{"compound": "one bromine atom introduced into the amorphous Ti42Si8N50 structure", "system": "in one cell, at the most stable site, with nearby atoms Ti 2.49, Ti 2.55, Ti 2.71, Ti 2.72, Si 2.75, N 2.78 Å away", "method": "r2SCAN", "remark": "a most stable site has a host atom moved to another place, and a lower one may have been missed; a learned potential made the glass", "Bader atomic charge q(Br) [e]": -0.67, "rough estimate of the partial volume of bromine [Å^3]": 6.9, "Br-induced change in total cell magnetization [Bohr magnetons]": -1.42, "largest displacement magnitude among host atoms (on N) [angstrom]": 3.26}
{"compound": "AlN(10-10), with one NH2 on each top Al and one H on each top N", "system": "Br atom (no bond to the surface; accepting 4 H bonds from N) of reacted HBr (split into Br (with no bond to the surface) and H (on N)), coverage 1.08 per nm²", "method": "r²SCAN on r²SCAN+rVV10 geometries", "remark": "other products may be lower", "ground-state q_Bader(Br) [e]": -0.76, "Bader charge on Br in the core-hole state, including the charge of the hole [e]": 0.04, "increase in the adsorbate's Bader electron population with the core hole (an overestimate of the charge transfer)": 0.20}